Simulation summary

amorphous ternary oxide containing indium and gallium in a mole ratio of 1 to 2, In atom (neighbours O at 2.09, 2.10, 2.15, 2.16, 2.26 and 2.39 Å; nearest metal In at 3.06 Å; 4.87 Å from the defect) at an O vacancy with one H 2.4 Å away (charge 0; as H on metal; the missing O was bonded to 2 In and 1 Ga; the metals nearest to the vacant site are Ga at 1.7 Å, In at 2.0 Å, In at 2.6 Å, In at 3.1 Å and Ga at 3.5 Å) by LAK on r2SCAN geometries (remark: a learned potential made the glass; this form is never the stable one in HSE06) → s-orbital spin population in the atom's PAW sphere 0.004 electrons, p-orbital spin population in the atom's PAW sphere 0.002 electrons, d spin density integrated over the atom's PAW sphere 0.000 electrons
Pd migration in bulk fcc Rh by DFT-r2SCAN (remark: this method missed its lab check) → migration barrier of the Pd_Rh–V_Rh complex 1.86 eV
amorphous ternary oxide containing indium and zinc in a mole ratio of 5 to 1, O atom (bonded to 3 In and 1 Zn; 3.71 Å from the defect) at an O vacancy (charge 0; the missing O was bonded to 3 In; nearest metals In at 1.8 Å, In at 1.9 Å, In at 2.2 Å, Zn at 3.4 Å and Zn at 3.5 Å) by LAK on r2SCAN geometries (remark: such values missed their lab check; a learned potential made the glass; it may ionize in a larger cell; includes a lasting rearrangement of the glass) → ¹⁷O quadrupolar coupling constant C_Q 1.79 MHz
hexagonal La2O3 (P-3m1, No. 164), N-vacancy pair (N_{O}–Va_{O}), charge 0, spin 1/2, on the O site with 6 La at a mean 2.73 Å and the O site with 4 La at a mean 2.39 Å, about Cs symmetry, nucleus: N with 4 La at 2.33 to 2.41 Å, part of the defect, 4.62 Å from the atom with the most spin by r2SCAN on HSE06 geometries → e²Qq/h (¹⁴N) 0.74 MHz, Voronoi spin population of the atom 0.026 electrons
interstitial K in amorphous Ta36Si14N50, relaxation started from the biggest holes in the network, averaged over sites by DFT-r2SCAN (remark: this method missed its lab check; a learned potential made the glass; the glass settled further at some sites; an estimate, as the glass settled further at some sites; single hops understate the barrier to diffusion) → transition-state solution energy for the easiest hop, relative to bulk potassium 3.65 eV
gas-phase reaction Hf(CH3O)(MeCp)2(CH3) + SiH(NH2)3 → HfH(CH3O)(MeCp)(CH3) + Si(NH2)3(cyclo[C(CH3)CHCHCHCH]), second reactant: a molecular model of a hydride on nitride; surface modeled: silicon nitride by ωB97M-V//ωB97X-D3(BJ) (remark: another of the model's groups binds in the highest saddle, which may lie too low) → κ_Eckart (highest TS, 100 °C) 1, κ_Eckart (highest TS, 200 °C) 1, κ_Eckart (highest TS, 300 °C) 1, κ_Eckart (highest TS, 400 °C) 1
O vacancy next to 2 substitutional N on 2 neighboring O sites, near the interface of amorphous Al2O3 on amorphous SiO2, d_int = 1.2 Å (in a-Al2O3, from interface #1) by DFT-HSE06 (remark: one site in one model; the glass itself may hold the carrier; this method missed its lab check) → thermodynamic transition level ε(+3/+2) relative to the valence band maximum of amorphous Al2O3 0.09 eV
near-interface trivalent silicon (two Si back bonds, one O back bond), HfO2 on Si(001), 0.4 Å into the Si from interface 1, the upper (001) face of Si against HfO2, total charge -1, reaction: Si-H + H in a bond of the channel → bare Si + H2 by DFT-r2SCAN (remark: one path at one site in one model; the bonds that change differ from those named; the same calculation in HSE06 missed its lab check) → energy of the initial state relative to the neutral dangling bond alone, H2 in the gas and an electron at the conduction edge of Si -0.23 eV, energy of the transition state relative to the neutral dangling bond alone, H2 in the gas and an electron at the conduction edge of Si 0.91 eV, energy of the final state relative to the neutral dangling bond alone, H2 in the gas and an electron at the conduction edge of Si 0.32 eV